Within DFT (PBEsol), a neutral Co-on-Cu antisite defect (Co_Cu) in Ru2CoCu [P-6m2] (36-atom cell) (remark: doubtful) is found to have a net spin moment of the cell of 8.778 μB.
A neutral Al vacancy (V_Al) in ordered In0.25Ga0.5Al0.25P [Pmm2] (32-atom cell) was studied in DFT (PBEsol) (remark: doubtful), where its net spin moment of the cell equals 0.926 μB.
A Sn-for-Sb substitution (Sn_Sb) in CdSb2O6 [P-31m] (1 in 6) was studied in DFT (PBEsol), where its net spin moment of the cell equals 0.999 μB and its largest spin moment on one atom equals 0.083 μB.
A Bi-for-Mn substitution (Bi_Mn) in Sr2MnTe2F2 [P-4m2] (1 in 4) was studied in DFT (PBEsol), where its net spin moment of the cell equals 4 μB and its largest spin moment on one atom equals 4.095 μB.
A neutral In vacancy (site 2 of 2) in Cu4In3AlO8 [P-3m1] (48-atom cell) was studied in TASK, where its net spin moment of the cell equals 3 μB and its largest spin moment on one atom equals 0.254 μB.
Within DFT (PBEsol), a neutral In vacancy (site 2 of 2) in YSc4In3N8 [P2/m] (32-atom cell) (remark: doubtful: the moment doesn't fit the electron count, so bands are partly filled on this k-mesh) is found to have a net spin moment of the cell of 0.709 μB and a largest spin moment on one atom of 0.082 μB.
A neutral Cs vacancy (V_Cs) in ordered Cs0.5Rb0.5CaBi [P4mm] (24-atom cell) was studied in DFT (PBEsol) (remark: doubtful), where its net spin moment of the cell equals 0.474 μB and its largest spin moment on one atom equals 0.055 μB.
Within r2SCAN+rVV10, a Cu-for-Zr substitution (Cu_Zr) (4-fold site) in Zr3GeO8 [I-42m] (1 in 12) is found to have a net spin moment of the cell of 1 μB and a largest spin moment on one atom of 0.662 μB.
Within DFT (PBEsol), a neutral Cu interstitial in Li2MoOF5 [Cm] (27-atom cell) (remark: doubtful: the moment doesn't fit the electron count, so bands are partly filled on this k-mesh) is found to have a net spin moment of the cell of 3.421 μB and a largest spin moment on one atom of 0.751 μB.
Within HSE12, C substituting for O in magnetite (Fe3O4) [Fd-3m] (1 in 16) is found to have a net spin moment of the cell of 52 μB and a largest spin moment on one atom of 4.240 μB.
Within r2SCAN+D3(BJ), Sn substituting for Al (site 2 of 2) in Ga4Al4PAs7 [R3] (1 in 8) is found to have a net spin moment of the cell of 0.926 μB and a largest spin moment on one atom of 0.090 μB.
A neutral Sr vacancy (V_Sr) in NaSrAs [F-43m] (24-atom cell) was studied in DFT (PBEsol), where its net spin moment of the cell equals 2 μB and its largest spin moment on one atom equals 0.317 μB.
A neutral Tl vacancy in TlBi2Cl7 [P-1] (40-atom cell) was studied in DFT (r2SCAN), where its net spin moment of the cell equals 1.002 μB and its largest spin moment on one atom equals 0.303 μB.
Within DFT (PBEsol), an As-for-Se substitution (As_Se) (site 4 of 8) in ordered Cd0.5Hg0.125Zn0.375Se [P3m1] (1 in 24) (remark: doubtful) is found to have a net spin moment of the cell of 0.385 μB and a largest spin moment on one atom of 0.086 μB.
Within DFT (PBEsol), a neutral Rh-on-Ca antisite defect (Rh_Ca) (site 2 of 2) in Ca3CuRhO6 [C2/c] (44-atom cell) (remark: doubtful: the moment doesn't fit the electron count, so bands are partly filled on this k-mesh) is found to have a net spin moment of the cell of 2.786 μB and a largest spin moment on one atom of 0.680 μB.
Within DFT (PBEsol), a neutral Sr vacancy (V_Sr) in Ba6Sr2Pd [Fm-3m] (36-atom cell) (remark: doubtful) is found to have a net spin moment of the cell of 0.361 μB and a largest spin moment on one atom of 0.008 μB.
Within optB88-vdW, a neutral Al vacancy (V_Al) (site 2 of 2) in LaFeAl2O6 [R3] (40-atom cell) (remark: not the ground state; doubtful: the moment doesn't fit the electron count, so bands are partly filled on this k-mesh) is found to have a net spin moment of the cell of 13.81 μB and a largest spin moment on one atom of 3.021 μB.
Within DFT (LDA), a Cd-for-Ag substitution (Cd_Ag) in AuAgF5 [C2/c] (1 in 4) (remark: doubtful: a missing or small moment may come from starting with too little spin, or none) is found to have a net spin moment of the cell of 0.000 μB and a largest spin moment on one atom of 0.000 μB.
A Te-for-Br substitution (Te_Br) (next to 2 Ca and 1 Mn) in a sheet of Ca2MnBr6 (1 in 18) was studied in DFT (LDA), where its net spin moment of the cell equals 14 μB and its largest spin moment on one atom equals 4.793 μB.
A N-for-O substitution (N_O) (next to 2 Bi and 1 In) in InBiO4 [Cmmm] (1 in 16) was studied in EV93, where its net spin moment of the cell equals 1 μB and its largest spin moment on one atom equals 0.629 μB.
A P-for-S substitution (P_S) in RbSO4F [P-1] (16.7% P) was studied in DFT (r2SCAN), where its net spin moment of the cell equals 1 μB and its largest spin moment on one atom equals 0.363 μB.
Cl substituting for S (site 2 of 2) in In5GaSe4S2 [P3m1] (1 in 6) was studied in BEEF-vdW (remark: doubtful), where its net spin moment of the cell equals 0.374 μB and its largest spin moment on one atom equals 0.027 μB.
A neutral Na vacancy (site 1 of 2) in RbK3Na2As2 [P3m1] (32-atom cell) was studied in DFT (r2SCAN), where its net spin moment of the cell equals 1 μB and its largest spin moment on one atom equals 0.236 μB.
A Pb-for-B substitution (Pb_B) in magnesium boronitride [P4/mmm] (1 in 8) was studied in DFT (LDA) (remark: doubtful), where its net spin moment of the cell equals 0.340 μB and its largest spin moment on one atom equals 0.110 μB.